First-principles data

Pt$_{Si}$-Sn$_{Si}$ in diamond cubic Si (ground-state configuration in each charge state) was studied in HSE06 hybrid DFT, where its lowest principal value of the elastic dipole (positive if it expands the crystal) (charge +1, Fermi level at the valence band top) equals 2.6 eV, its middle principal value of the elastic dipole (positive if it expands the crystal) (charge +1, Fermi level at the valence band top) equals 4.0 eV and its highest principal value of the elastic dipole (positive if it expands the crystal) (charge +1, Fermi level at the valence band top) equals 12.3 eV.
The band of the In-O stretch of O bonded to Al, Ga and In (mixed with the bend of OH bonded to Al and In; one mode per cell) at the reacting site before the step O-H* + O-AlMe2* → (O)2AlMe* + CH4 (earlier: AlMe3 monomer binds at O-H and loses Me as CH4) on amorphous InGaZnO4 with 6.9 OH per nm² (1.2 nm² cell) was studied in r2SCAN+rVV10 (remark: one small patch, and a learned potential made the glass; noisy force constants), where its Cartesian force constant between the bond's two atoms (along the bond) equals 7.2 eV/Å².
Within r2SCAN+rVV10, the reaction N-H* + Ti(NMe2)4 → N-Ti(NMe2)3* + HNMe2 (first ligand exchange) on AlN(10$\bar{1}$0) terminated by Al–NH$_2$ and N–H groups (one per surface Al and N, respectively) (computational cell spanning 0.93 nm^2) (remark: other bonds change too) is found to have a highest occupied level of the slab (after the step, with any gaseous product gone, relative to vacuum) of -3.88 eV, a lowest unoccupied level of the slab (after the step, with any gaseous product gone, relative to vacuum) of -2.01 eV and a change in the cell's outward dipole (after the step, with any gaseous product gone, from the surface before the step) of 0.71 e Å.
A C atom (in a molecule with no bond to the surface; bonded to 3 H and C; one of 3 alike) of intact adsorbed dicobalt hexacarbonyl tert-butylacetylene on hydroxylated α-Al2O3(0001), with 15.3 bridging OH per nm² (coverage 0.73 per nm²) was studied in HSE06 ΔSCF on r2SCAN+rVV10 geometries (remark: not checked against measurements), where its core-level C 1s binding-energy shift (relative to C bonded to 3 H and C in gaseous CCTBA) equals -0.97 eV.
Within r2SCAN ΔSCF on r2SCAN+rVV10 geometries, a surface Hf atom (bonded to 6 O, and to N of the adsorbate; 1.8 Å below the adsorbate-free surface's top heavy atom) beside intact adsorbed MeNH2 on ($\bar{1}$11)-oriented monoclinic HfO$_2$ after surface hydroxylation (2.3 × 10¹⁴ terminal and 2.3 × 10¹⁴ bridging OH groups/cm²) (0.76 nm⁻² coverage) (remark: its lab check passed, but had no case like this; its calibration, in a metal, may not carry over; less sure for a transition metal in a compound) is found to have a core-level Hf 4f7/2 binding energy (from the vacuum level of the adsorbate-free surface, calibrated to one measured line) of 21.41 eV.
Within DFT (PBEsol), the band of the Si-O stretch of O bonded to Hf and Si (mixed with the Si-O stretch of OH bonded to Si; the lower in wavenumber of 2 such; 4 modes per cell) at the reacting site after the step O-H* + (O)2Hf(C5H5)(NMe2)* → (O)3Hf(C5H5)* + HNMe2 (earlier: HfCp(NMe2)3 binds at O-H and loses NMe2 as HNMe2, then the grafted group loses NMe2 as HNMe2 to another O-H) on a-SiO$_2$ with 4.1 surface OH sites per nm² (slab model with a cell area of 1.5 nm²) (remark: one small patch, and a learned potential made the glass; the product may have lower forms) is found to have a mean length of the stretching bonds of 1.626 Å.
Within r2SCAN-D4/SMD//B3LYP-D4 with 12 explicit outer waters, the electrode reaction [MoOCl$_2$(OH)$_3$]²⁻ + H⁺ + e⁻ = [MoCl$_2$(OH)$_4$]²⁻ (aq) (remark: the method's mean absolute error on like measurements is 0.30 V) is found to have a standard reduction potential vs SHE of -0.35 V.
Within rev-vdW-DF2, the reaction Ti(N(CH3)2)3(Cp)* → Ti(N(CH3)2)3* + (Cp)* on Si-terminated C54-TiSi2(111) precovered with 2.8 (Cp) per nm² (periodic surface cell of 1.82 square nanometres) (remark: this method missed its lab check on clean surfaces' barriers; it binds differently on the clean surface) is found to have an energy of the transition state less that on the clean surface, both relative to the gas of 2.14 eV.